{"compound": "gas-phase reaction CoBr2 → CoBr + Br", "method": "a collision-limit estimate on r2SCAN-D4//PBE0-D3(BJ)", "remark": "not checked against measurements", "maximum possible log10 k∞ at 200 °C, k∞ in s⁻¹": -24.2, "maximum possible log10 k∞ at 300 °C, k∞ in s⁻¹": -17.1, "maximum possible log10 k∞ at 400 °C, k∞ in s⁻¹": -12.1}
{"compound": "chlorine-terminated Si(001)-2×1 surface with SB steps in the rebonded configuration", "system": "reaction PH3(g) + Cl* → PH2* + HCl(g) (exchange with a surface group; the two bonds swap partners) at a surface Si atom that is rebonded to a step, surface cell area 4.73 nm²", "method": "ωB97M-V//r2SCAN+rVV10", "remark": "not checked against measurements; includes a rearrangement after desorption", "product desorption energy [eV]": -0.08}